Simulation summary

AlZn<sub>3</sub>Zr<sub>4</sub>(110) surface in P4/mmm, tetragonal, 6.5 Å film by r2SCAN+SOC → mean density of states in a window of roughly ±0.2 eV centred on E<sub>F</sub> 1.063 states/eV per atom
Pt<sub>8</sub>Ge in I4/mmm, tetragonal by DFT (PBEsol) → mean density of states in a window of roughly ±0.2 eV centred on E<sub>F</sub> 1.016 states/eV per atom, G<sub>H</sub> 55.95 GPa, Hill-averaged Young's modulus 156.9 GPa, c<sub>11</sub> 378.9 GPa, c<sub>12</sub> 191.6 GPa, c<sub>13</sub> 238.2 GPa
Al<sub>4</sub>CuTi<sub>5</sub>(101) surface in P4/mmm, tetragonal, 8.3 Å film by DFT (r2SCAN) → mean density of states in a window of roughly ±0.2 eV centred on E<sub>F</sub> 1.024 states/eV per atom
Ga<sub>2</sub>Rh<sub>2</sub>Sr in I4/mmm, tetragonal by SOGGA → mean density of states in a window of roughly ±0.2 eV centred on E<sub>F</sub> 0.327 states/eV per atom
SnAuCu(100) surface in I4/mmm, tetragonal, 8.2 Å film by DFT (PBEsol) (remark: doubtful) → mean density of states in a window of roughly ±0.2 eV centred on E<sub>F</sub> 0.371 states/eV per atom
V3Ru2 in P4/mmm, (110) surface, 8.4 Å film by DFT (r2SCAN) → mean density of states in a window of roughly ±0.2 eV centred on E<sub>F</sub> 1.015 states/eV per atom
Ga<sub>3</sub>AuLa<sub>3</sub>Ge<sub>2</sub>(10-10) surface in P-62m, hexagonal, 12.6 Å film by hybrid DFT (HSE06) → mean density of states in a window of roughly ±0.2 eV centred on E<sub>F</sub> 0.309 states/eV per atom
Pt<sub>5</sub>Co<sub>3</sub>Fe<sub>2</sub>(110) surface in P4/mmm, tetragonal, 5.7 Å film by hybrid DFT (HSE06) (remark: doubtful: the cells may be in different spin or electronic states, so their differences needn't come from the stated change) → mean density of states in a window of roughly ±0.2 eV centred on E<sub>F</sub> 0.356 states/eV per atom, DOS spin polarization near E<sub>F</sub> -29.35 %, largest local spin magnetic moment μ<sub>spin</sub> 3.645 μ_B
Au6In2Sn in C2/m by r2SCAN+rVV10 → mean density of states in a window of roughly ±0.2 eV centred on E<sub>F</sub> 0.292 states/eV per atom
InCu<sub>3</sub>Au in Imma, orthorhombic by GAM → mean density of states in a window of roughly ±0.2 eV centred on E<sub>F</sub> 0.286 states/eV per atom
ZnCu<sub>4</sub>La<sub>5</sub>(101) surface in P4/mmm, tetragonal, 14.1 Å film by DFT (PBEsol) → mean density of states in a window of roughly ±0.2 eV centred on E<sub>F</sub> 0.863 states/eV per atom
GaNi<sub>2</sub>La(10-10) surface in R-3m, rhombohedral, 12.0 Å film by hybrid DFT (HSE06) → mean density of states in a window of roughly ±0.2 eV centred on E<sub>F</sub> 0.530 states/eV per atom
InAuNiSn in C2/m, (010) surface, 10.3 Å film by vdW-DF-cx → mean density of states in a window of roughly ±0.2 eV centred on E<sub>F</sub> 0.541 states/eV per atom
TaMnCo2 in Fm-3m, (110) surface, 6.2 Å film by DFT (r2SCAN) → mean density of states in a window of roughly ±0.2 eV centred on E<sub>F</sub> 0.744 states/eV per atom, DOS spin polarization near E<sub>F</sub> -29.57 %, largest local spin magnetic moment μ<sub>spin</sub> 3.899 μ_B
CaPtPdIn in F-43m by hybrid DFT (HSE06) → mean density of states in a window of roughly ±0.2 eV centred on E<sub>F</sub> 0.392 states/eV per atom, average v<sub>F</sub> 8.905 10⁵ m/s
Cu<sub>2</sub>YAs<sub>2</sub>(11-20) surface in P-3m1, trigonal, 4.0 Å film by DFT (PBEsol) → mean density of states in a window of roughly ±0.2 eV centred on E<sub>F</sub> 0.618 states/eV per atom